Computed values

Calculations on ordered PbZnS0.5Se1.5 (space group No. 160) with MACE-MPA-0 (machine-learned potential) (remark: without LO-TO splitting) yield a highest Γ-point phonon frequency of 209 cm⁻¹.